RuBiO4 (Fdd2, orthorhombic) was studied in r²SCAN, where its volume equals 12.8 Å³ per atom.